DFT results

BaYAgSSe₂ (No. 63), neutral yttrium-on-silver antisite defect, 36-atom cell by r2SCAN+D3(BJ) (remark: doubtful: the moment doesn't fit the electron count, so bands are partly filled on this k-mesh) => theoretical largest spacing between adjacent energy levels near the Fermi level 1.837 eV, theoretical HOMO-LUMO gap 0.000 eV
BrCl (bromine chloride) (No. 63) by HSE06+D3(BJ) => theoretical largest spacing between adjacent energy levels near the Fermi level 3.036 eV, theoretical HOMO-LUMO gap 3.036 eV